First-principles data

Pu2TlNaCl8 (P2/m) by r2SCAN+rVV10 => net spin moment 0.00 Bohr magnetons per atom
RbYbO2 (R-3m) by DFT (r2SCAN) => net spin moment 0.25 Bohr magnetons per atom
Cr4MoNb (F-43m) by DFT (r2SCAN) => net spin moment 0.19 Bohr magnetons per atom
U3Fr2Se8 (C2/m) by r2SCAN+rVV10 => net spin moment 0.15 Bohr magnetons per atom
In3Pt2Ti3 (P-62m) by DFT (r2SCAN) => net spin moment 0.07 Bohr magnetons per atom
Rb2PbMnCl6 (Fm-3m) by r2SCAN+U+rVV10 => net spin moment 0.00 Bohr magnetons per atom
Rh3NiLa2Ge4 (P-4m2) by DFT (r2SCAN) => net spin moment 0.00 Bohr magnetons per atom
Cs3Rb2PuO6 (C2/m) by DFT (r2SCAN) => net spin moment 0.08 Bohr magnetons per atom
NaMg3C4O12 (R32) by DFT (r2SCAN) => net spin moment 0.05 Bohr magnetons per atom
C11H8Cl2CuN2O (P-1) by r2SCAN+rVV10 => net spin moment 0.04 Bohr magnetons per atom
Co3Ca (R-3m) by DFT (r2SCAN) => net spin moment 1.17 Bohr magnetons per atom
Pu2CeBa3O9 (P-3m1) by r2SCAN+U => net spin moment 0.00 Bohr magnetons per atom